Calculated properties

Q: What does optB88-vdW//rev-vdW-DF2 give for CH3C(CH)CHC(CH2)CH3(a) → CH3C(C)CHC(CH2)CH3(a) + H(a) on the Ru(0001) facet (remark: not checked against measurements)?
A: The ΔrE for separately adsorbed species is -0.40 eV.